First-principles data

Task: estimate the G₀W₀@r2SCAN, before the exciton result for Na2TeO3 (sodium tellurite) in P21/c.
Answer: calculated band gap by G0W0, before the exciton 5.56 eV

Task: estimate the G₀W₀@r2SCAN, before the exciton result for beta-GaO(OH) in Pmn21.
Answer: calculated band gap by G0W0, before the exciton 6.02 eV

Q: What does G₀W₀@r2SCAN, before the exciton give for B2S3 (boron sulfide) in P21/c?
A: The calculated band gap by G0W0, before the exciton is 3.56 eV.

Task: estimate the G₀W₀@r2SCAN, before the exciton result for monoclinic magnesium tungstate.
Answer: calculated band gap by G0W0, before the exciton 5.51 eV

Task: estimate the G₀W₀@r2SCAN, before the exciton result for MgCd2S3 in Cmc21.
Answer: calculated band gap by G0W0, before the exciton 3.45 eV

Q: What does G₀W₀@r2SCAN, before the exciton give for Zn2TaN3 in Cmc21?
A: The calculated band gap by G0W0, before the exciton is 3.64 eV.

Task: estimate the G₀W₀@r2SCAN, before the exciton result for mullite-type Bi2Ga4O9.
Answer: calculated band gap by G0W0, before the exciton 4.82 eV

Task: estimate the G₀W₀@r2SCAN, before the exciton result for NaGaSi2O6 in C2/c.
Answer: calculated band gap by G0W0, before the exciton 7.94 eV

Q: What does G₀W₀@r2SCAN, before the exciton give for Sc2GeTe4 in C2/m?
A: The calculated band gap by G0W0, before the exciton is 0.99 eV.

Q: What does G₀W₀@r2SCAN, before the exciton give for Mg3ZnSe4 in I-42m?
A: The calculated band gap by G0W0, before the exciton is 4.00 eV.

Task: estimate the G₀W₀@r2SCAN, before the exciton result for MgAl2GeN4 in I-42m.
Answer: calculated band gap by G0W0, before the exciton 5.41 eV

Q: What does G₀W₀@r2SCAN, before the exciton give for SnGeO3 in R-3?
A: The calculated band gap by G0W0, before the exciton is 3.63 eV.

Q: What does G₀W₀@r2SCAN, before the exciton give for CaMg2N2 (calcium magnesium nitride) in P-3m1?
A: The calculated band gap by G0W0, before the exciton is 3.77 eV.

Task: estimate the G₀W₀@r2SCAN, before the exciton result for NaMgSb in P4/nmm.
Answer: calculated band gap by G0W0, before the exciton 2.13 eV

Q: What does G₀W₀@r2SCAN, before the exciton give for Tl3GeTe3 in P-1?
A: The calculated band gap by G0W0, before the exciton is 1.41 eV.

Task: estimate the G₀W₀@r2SCAN, before the exciton result for K2SeO4 (potassium selenate) in P21/c.
Answer: calculated band gap by G0W0, before the exciton 4.73 eV